crystal, symmetry, theory, remark, result
ZrIn2Al, I4/mmm, PET-OMat-S (machine-learned potential), -, modulus of rigidity (Hill average) 58.44 GPa; aggregate Young's modulus Y (VRH) 142.2 GPa; single-crystal elastic constant C11 149.7 GPa; single-crystal elastic constant C12 71.20 GPa; single-crystal elastic constant C13 37.06 GPa; single-crystal elastic constant C33 163.1 GPa
W2OsTe4, P-1, PET-OMAD-S (machine-learned potential), -, modulus of rigidity (Hill average) 24.21 GPa; aggregate Young's modulus Y (VRH) 61.67 GPa; maximum zone-centre vibrational frequency of the computational cell 226.2 cm^-1; Hill-averaged Poisson ratio 0.274; longitudinal wave velocity of the polycrystalline aggregate 2.764 km s⁻¹; shear sound speed (polycrystalline) 1.543 km s⁻¹
Zn₂MoHf₂, Cmmm, PET-MAD-S 1.6 (machine-learned potential), -, modulus of rigidity (Hill average) 44.55 GPa; aggregate Young's modulus Y (VRH) 119.0 GPa; Hill-averaged Poisson ratio 0.335; longitudinal wave velocity of the polycrystalline aggregate 4.038 km s⁻¹; shear sound speed (polycrystalline) 2.010 km s⁻¹; ΘD (elastic) 258.2 K
Sr₃SiO, Imma, DFT (PBEsol), -, modulus of rigidity (Hill average) 23.21 GPa; aggregate Young's modulus Y (VRH) 60.50 GPa; Hill-averaged Poisson ratio 0.303; longitudinal wave velocity of the polycrystalline aggregate 4.486 km s⁻¹; shear sound speed (polycrystalline) 2.385 km s⁻¹; ΘD (elastic) 271.4 K
Ta₃Ge₂, P4/mbm, PET-MAD-S 1.6 (machine-learned potential), -, modulus of rigidity (Hill average) 74.51 GPa; aggregate Young's modulus Y (VRH) 195.9 GPa; single-crystal elastic constant C11 259.2 GPa; single-crystal elastic constant C12 161.7 GPa; single-crystal elastic constant C13 128.3 GPa; single-crystal elastic constant C33 235.5 GPa
WRb₂ClBr₅, I4mm, PET-MAD-S 1.6 (machine-learned potential), -, modulus of rigidity (Hill average) 7.05 GPa; aggregate Young's modulus Y (VRH) 18.10 GPa; single-crystal elastic constant C11 25.50 GPa; single-crystal elastic constant C12 4.15 GPa; single-crystal elastic constant C13 11.75 GPa; single-crystal elastic constant C33 19.35 GPa
AlRu₂Ta₃, P4/mmm, SevenNet-l3i5 (machine-learned potential), -, modulus of rigidity (Hill average) 30.59 GPa; aggregate Young's modulus Y (VRH) 87.18 GPa; single-crystal elastic constant C11 226.5 GPa; single-crystal elastic constant C12 177.4 GPa; single-crystal elastic constant C13 184.6 GPa; single-crystal elastic constant C33 201.2 GPa
BaSr2Fe2Si4O14, C2, MACE-MPA-0 (machine-learned potential), -, modulus of rigidity (Hill average) 52.14 GPa; aggregate Young's modulus Y (VRH) 133.5 GPa; maximum zone-centre vibrational frequency of the computational cell 972.2 cm^-1; Hill-averaged Poisson ratio 0.280; longitudinal wave velocity of the polycrystalline aggregate 6.404 km s⁻¹; shear sound speed (polycrystalline) 3.541 km s⁻¹
CsAuO, I4/mmm, DFT (r2SCAN), -, modulus of rigidity (Hill average) 10.33 GPa; aggregate Young's modulus Y (VRH) 27.48 GPa; single-crystal elastic constant C11 46.68 GPa; single-crystal elastic constant C12 19.21 GPa; single-crystal elastic constant C13 14.99 GPa; single-crystal elastic constant C33 50.22 GPa
La3BiO3, C2/m, MACE-MPA-0 (machine-learned potential), -, modulus of rigidity (Hill average) 26.19 GPa; aggregate Young's modulus Y (VRH) 70.24 GPa; Hill-averaged Poisson ratio 0.341
Fe₄Si₃Ge₅, C2, DFT (PBEsol), -, modulus of rigidity (Hill average) 66.32 GPa; aggregate Young's modulus Y (VRH) 171.5 GPa; maximum zone-centre vibrational frequency of the computational cell 459.3 cm^-1; ΔH_mix relative to FeGe₂ (P42/mnm) and FeSi₂ (P42/mnm) 14.36 meV atom⁻¹; Hill-averaged Poisson ratio 0.293; longitudinal wave velocity of the polycrystalline aggregate 6.155 km s⁻¹
Pd6Ag2Cu3, R-3m, PET-OMat-S (machine-learned potential), -, modulus of rigidity (Hill average) 50.19 GPa; aggregate Young's modulus Y (VRH) 134.5 GPa; single-crystal elastic constant C11 221.7 GPa; single-crystal elastic constant C12 101.5 GPa; single-crystal elastic constant C13 93.98 GPa; single-crystal elastic constant C33 237.1 GPa
Zn₃CdSe₃Te, R3m, DFT (r2SCAN), -, modulus of rigidity (Hill average) 23.99 GPa; aggregate Young's modulus Y (VRH) 63.13 GPa; single-crystal elastic constant C11 96.35 GPa; single-crystal elastic constant C12 42.80 GPa; single-crystal elastic constant C13 34.13 GPa; single-crystal elastic constant C33 99.72 GPa
MoTi₃, Fm-3m, EAM (force field), -, modulus of rigidity (Hill average) 51.49 GPa; aggregate Young's modulus Y (VRH) 136.8 GPa; maximum zone-centre vibrational frequency of the computational cell 274.7 cm^-1; Hill-averaged Poisson ratio 0.328; longitudinal wave velocity of the polycrystalline aggregate 5.901 km s⁻¹; shear sound speed (polycrystalline) 2.982 km s⁻¹
SnHgPb₂Se₄, P2/m, PET-MAD-S 1.6 (machine-learned potential), -, modulus of rigidity (Hill average) 19.14 GPa; aggregate Young's modulus Y (VRH) 51.04 GPa; maximum zone-centre vibrational frequency of the computational cell 139.1 cm^-1; Hill-averaged Poisson ratio 0.333; longitudinal wave velocity of the polycrystalline aggregate 3.109 km s⁻¹; shear sound speed (polycrystalline) 1.555 km s⁻¹
Pd₆FeCr, P4/mmm, MACE-MPA-0 (machine-learned potential), -, modulus of rigidity (Hill average) 75.54 GPa; aggregate Young's modulus Y (VRH) 196.3 GPa; single-crystal elastic constant C11 278.8 GPa; single-crystal elastic constant C12 75.78 GPa; single-crystal elastic constant C13 131.6 GPa; single-crystal elastic constant C33 229.5 GPa
Al₃Ni₂CoZrHf₂, Amm2, SevenNet-0 (machine-learned potential), -, modulus of rigidity (Hill average) 13.95 GPa; aggregate Young's modulus Y (VRH) 40.31 GPa; maximum zone-centre vibrational frequency of the computational cell 303.5 cm^-1; ΔH_mix relative to Zr₃CoNi₂Al₃ (P-62m) and Hf₃CoNi₂Al₃ (P-62m) -1.124 meV atom⁻¹; Hill-averaged Poisson ratio 0.445; longitudinal wave velocity of the polycrystalline aggregate 4.125 km s⁻¹
HgIn₄Se₃, Pmn2₁, PET-OMat-S (machine-learned potential), -, modulus of rigidity (Hill average) 4.95 GPa; aggregate Young's modulus Y (VRH) 13.92 GPa; Hill-averaged Poisson ratio 0.407; longitudinal wave velocity of the polycrystalline aggregate 2.426 km s⁻¹; shear sound speed (polycrystalline) 0.961 km s⁻¹; ΘD (elastic) 99.36 K
Ba2CuSi2O7, P-421m, DFT (PBEsol), -, modulus of rigidity (Hill average) 40.61 GPa; aggregate Young's modulus Y (VRH) 106.0 GPa; single-crystal elastic constant C11 159.6 GPa; single-crystal elastic constant C12 77.76 GPa; single-crystal elastic constant C13 60.62 GPa; single-crystal elastic constant C33 116.5 GPa
AgPtRh, P4/nmm, PET-OMAD-S (machine-learned potential), -, modulus of rigidity (Hill average) 82.92 GPa; aggregate Young's modulus Y (VRH) 218.5 GPa; single-crystal elastic constant C11 369.2 GPa; single-crystal elastic constant C12 106.0 GPa; single-crystal elastic constant C13 149.0 GPa; single-crystal elastic constant C33 261.5 GPa
K2MgH3F, Immm, PET-MAD-S 1.6 (machine-learned potential), -, modulus of rigidity (Hill average) 24.07 GPa; aggregate Young's modulus Y (VRH) 56.27 GPa; Hill-averaged Poisson ratio 0.169; longitudinal wave velocity of the polycrystalline aggregate 5.619 km s⁻¹; shear sound speed (polycrystalline) 3.546 km s⁻¹; ΘD (elastic) 466.6 K
HgCdBe₆S₈, F-43m, PET-MAD-S 1.6 (machine-learned potential), -, modulus of rigidity (Hill average) 39.23 GPa; aggregate Young's modulus Y (VRH) 102.0 GPa; maximum zone-centre vibrational frequency of the computational cell 569.9 cm^-1; ΔH_mix relative to Be₃HgS₄ (P-43m) and Be₃CdS₄ (P-43m) -0.180 meV atom⁻¹; Hill-averaged Poisson ratio 0.300; longitudinal wave velocity of the polycrystalline aggregate 6.005 km s⁻¹
LiBa2RuO6, Fm-3m, DFT (PBEsol), doubtful, modulus of rigidity (Hill average) 49.74 GPa; aggregate Young's modulus Y (VRH) 127.4 GPa; single-crystal elastic constant C11 143.9 GPa; single-crystal elastic constant C12 73.37 GPa; single-crystal elastic constant C44 62.64 GPa; Hill-averaged Poisson ratio 0.281
CoNiAl3, Imm2, MACE-MPA-0 (machine-learned potential), -, modulus of rigidity (Hill average) 54.19 GPa; aggregate Young's modulus Y (VRH) 141.9 GPa; Hill-averaged Poisson ratio 0.310; longitudinal wave velocity of the polycrystalline aggregate 6.267 km s⁻¹; shear sound speed (polycrystalline) 3.291 km s⁻¹; ΘD (elastic) 463.9 K